- reaction MoCp(CO)2(NO)* + H* → Mo(CO)2(NO)* + CpH* on Mo(110) precovered with 11.4 H per nm², in-plane cell area 1.75 nm²: optB88-vdW//rev-vdW-DF2 (remark: the same calculation in rev-vdW-DF2 missed its lab check on clean surfaces' barriers; only an estimate, as no saddle converged; the clean surface's cell may differ in width; the clean surface's value is doubtful) energy of the transition state less that on the clean surface, both relative to the gas 2.35 eV
- reaction BH3* + Cl* → BH2* + HCl* on Rh(111) precovered with 4.0 Cl per nm², in-plane cell area 1.01 nm²: rev-vdW-DF2 (remark: this method missed its lab check on clean surfaces' barriers; only an estimate, as no saddle converged; the clean surface's value is doubtful) energy of the transition state less that on the clean surface, both relative to the gas 0.05 eV
- HCOOH* dissociation to CHOH* and O* on the Ru(0001) surface with 1.9 preadsorbed EtCp ligands per nm², in-plane cell area 1.59 nm²: optB88-vdW//rev-vdW-DF2 (remark: the same calculation in rev-vdW-DF2 missed its lab check on clean surfaces' barriers; the clean surface's cell may differ in width) energy of the transition state less that on the clean surface, both relative to the gas 0.16 eV
- elementary step H2* → 2H* on Ir(111) with an O precoverage of 9.7 × 10¹⁴ atoms/cm², in-plane cell area 1.03 nm²: r2SCAN+rVV10//rev-vdW-DF2 (remark: the same calculation in rev-vdW-DF2 missed its lab check on clean surfaces' barriers; the barrier may be too high, as the path starts above the reactants' lowest state; a stray imaginary mode, so a lower structure may lie near; the layer rearranges into a higher form than its reference, and a lower one may exist; the search may have missed a lower arrangement of the layer; DFT didn't follow the whole path; the clean surface's value is doubtful) energy of the transition state less that on the clean surface, both relative to the gas 0.33 eV
- reaction Al(CH3)3* → Al(CH3)2* + CH3* on Al/Ni-terminated NiAl(110) precovered with 2.4 acac per nm², 1.64 nm² cell, acac: acetylacetonate: rev-vdW-DF2 (remark: this method missed its lab check on clean surfaces' barriers; the clean surface's cell may differ in width) energy of the transition state less that on the clean surface, both relative to the gas 0.45 eV
- the reaction H2* → 2 H* on Si-terminated C54-TiSi2(111) precovered with 8.8 Si per nm², 1.36 nm² cell: RPBE//rev-vdW-DF2 (remark: DFT didn't follow the whole path; it binds differently on the clean surface) energy of the transition state less that on the clean surface, both relative to the gas 0.61 eV
- the reaction RuF4* → RuF3* + F* on Al-terminated RuAl(100) precovered with 11.2 F per nm², 1.07 nm² cell: r2SCAN+rVV10//rev-vdW-DF2 (remark: the same calculation in rev-vdW-DF2 missed its lab check on clean surfaces' barriers; the surface itself rearranges; may include the slab's own magnetism; the layer rearranges into a higher form than its reference, and a lower one may exist; the top lies below the separated reactants or products) energy of the transition state less that on the clean surface, both relative to the gas 2.96 eV
- the reaction SiH4* → SiH3* + H* on Si-terminated tetragonal MoSi2(112) precovered with 12.1 O per nm², 1.24 nm² cell: rev-vdW-DF2 (remark: this method missed its lab check on clean surfaces' barriers; the layer has a lower arrangement that the search missed; the barrier may be too high, as the path starts above the reactants' lowest state; the surface itself rearranges; the layer rearranges into a higher form than its reference, and a lower one may exist; may include a further rebuilding of the surface; it binds differently on the clean surface) energy of the transition state less that on the clean surface, both relative to the gas 0.64 eV
- Si2H6* → SiH3SiH2* + H* on Si-terminated CoSi2(111) with 16.1 Si/nm² preadsorbed, in-plane cell area 1.12 nm²: rev-vdW-DF2 (remark: this method missed its lab check on clean surfaces' barriers; the clean surface's value is doubtful; it binds differently on the clean surface) energy of the transition state less that on the clean surface, both relative to the gas 0.76 eV
- reaction SiH4* → SiH3* + H* on Ni-terminated δ-Ni2Si(100) (axes b < a < c) precovered with 1.9 (EtCp) per nm², in-plane cell area 1.57 nm²: r2SCAN+rVV10//rev-vdW-DF2 (remark: the same calculation in rev-vdW-DF2 missed its lab check on clean surfaces' barriers; the clean surface's cell may differ in width) energy of the transition state less that on the clean surface, both relative to the gas 0.37 eV